At the r2SCAN level, a N vacancy defect next to an interstitial H atom in wurtzite AlN in #186 (charge 0, Cs symmetry, atom: the defect's H, with 2 Al as neighbours) shows an Al-H-Al angle of 139 deg.